bare TiN(100), Mo(CO)6 adsorbed on a full inhibitor layer of hexanethiol (bound by HexSH → C6H13S* + ½ H2; 5.6 per nm²), 1.78 nm² cell; r²SCAN+rVV10 (remark: its electronic state is in doubt); shortest distance from the molecule's O to an inhibitor's H 2.53 Å; height of the precursor's Mo above the undisturbed layer's top heavy atom 4.0 Å; net Bader charge of the adsorbed molecule -0.02 e